r2SCAN predicts that polar orthorhombic (Pca21) HfO2 with Co on 3.12% of the cation sites and compensating vacancies on 1.56% of the O sites (stress-free, one quasi-random Hf31CoO63 cell, lowest unconstrained path found for polarization reversal in 32 formula units) (remark: not checked against measurements) has a polarization switching barrier of 61.4 meV per formula unit. r2SCAN gives polar Pca2₁ ZrO$_2$ containing Mg on 3.12% of cation sites together with compensating O-site vacancies on 1.56% of O sites ((111) film, +2% biaxial strain, Zr$_{31}$MgO$_{63}$ SQS cell, homogeneous polarization switching with polar and spacer layers interchanged) (remark: not checked against measurements) a polarization switching barrier of 26.9 meV per formula unit, an end-point energy difference of the switching path (final minus initial) at fixed dopant arrangement of 12.8 meV per formula unit and a spontaneous polarisation along c, taken as half the switched charge of 41.1 μC cm⁻². HSE06 on r²SCAN+rVV10 geometries predicts that polar Pca2₁ HfO$_2$ containing Al on 6.25% of cation sites together with compensating O-site vacancies on 1.56% of O sites (σ = 0, Hf$_{30}$Al$_2$O$_{63}$ SQS (one configuration), homogeneous P reversal through Pbcm, O anions traversing the metal planes) (remark: not checked against measurements) has a polarization switching barrier of 183.7 meV per formula unit. PBEsol gives wurtzite-structure GaN with 50% of its cation sites occupied by Gd (no applied stress, one quasirandom Ga$_{24}$Gd$_{24}$N$_{48}$ supercell, single-domain homogeneous reversal by way of the h-BN-type structure) (remark: not checked against measurements) a polarization switching barrier of 153.9 meV per formula unit and an end-point energy difference of the switching path (final minus initial) at fixed dopant arrangement of 11.1 meV per formula unit. PBEsol predicts that wurtzite AlN with Sc on 50% of the cation sites, with the dopants filling adjacent basal planes in turn (stress-free, Al24Sc24N48 cell, lowest unconstrained path found for polarization reversal in 48 formula units) (remark: not checked against measurements; the path passes a structure below both polar states; its saddle is one of uniform reversal) has a polarization switching barrier of 20.1 meV per formula unit. PBEsol gives polar orthorhombic (Pca21) Hf0.5Zr0.5O2 with Al on 6.25% of the cation sites, Ga on 6.25% of the cation sites and compensating vacancies on 3.12% of the O sites (stress-free, one quasi-random Hf14Zr14Al2Ga2O62 cell, uniform polarization reversal with oxygen crossing the cation planes, through Pbcm) (remark: not checked against measurements; the polar phase is strongly distorted; includes an atom's hop to another site) a polarization switching barrier of 136.3 meV per formula unit, an end-point energy difference of the switching path (final minus initial) at fixed dopant arrangement of 16.8 meV per formula unit and a spontaneous polarisation along c, taken as half the switched charge of 76.7 μC cm⁻². r2SCAN gives polar Pca2₁ Hf$_{0.5}$Zr$_{0.5}$O$_2$ containing La on 6.25% of cation sites together with compensating O-site vacancies on 1.56% of O sites ((111)-oriented film at +1% epitaxial strain, biaxial, one Hf$_{15}$Zr$_{15}$La$_2$O$_{63}$ special quasirandom structure, uniform switching through the t-phase) (remark: not checked against measurements; the tetragonal structure is no minimum here, so the path may pass by others) a polarization switching barrier of 57.6 meV per formula unit, an end-point energy difference of the switching path (final minus initial) at fixed dopant arrangement of 37.8 meV per formula unit and a spontaneous polarisation along c, taken as half the switched charge of 43.1 μC cm⁻². r²SCAN+rVV10 gives Y,Ta-codoped polar orthorhombic HfO$_2$ (Pca2₁) with 6.25% Y and 6.25% Ta on the cation sites (no applied stress, one quasirandom Hf$_{28}$Y$_2$Ta$_2$O$_{64}$ supercell, lowest-energy route found for polarity inversion of 32 f.u., path unconstrained) (remark: not checked against measurements) a polarization switching barrier of 56.6 meV per formula unit.